## CaCoSi in P4/nmm
r²SCAN results
a-axis plasma energy: 3.6 eV
Drude plasma energy ħω_p in the c direction: 4.3 eV

## NdZnPO in R-3m
r²SCAN + SOC results
intrinsic carrier concentration ni at T = 900 K: 2.2e+16 cm⁻³